First-principles data

- Mg3ZnO4 (P4/mmm), (110) surface, 10.6 Å film: HSEsol calculated energy gap 4.1 eV